DFT results

Calculations on LiHg3 (space group P63/mmc) with DFT-r2SCAN yield a plasma energy ħω_p (r2SCAN) of 6.57 eV, a line resistivity at 8 nm linewidth and 300 K (square cross-section, r2SCAN) of 34.0 μΩ·cm, a ρ$_{ph}$(77 K) from Ziman's formula with r2SCAN of 7.06 μΩ·cm, a phonon-limited (1/ρ)(dρ/dT) at T = 300 K from r2SCAN of 0.337 % per K, a τ$_{Drude}$ (300 K, r2SCAN) of 3.8 fs and an electrical resistivity anisotropy ratio (max/min) of 1.36.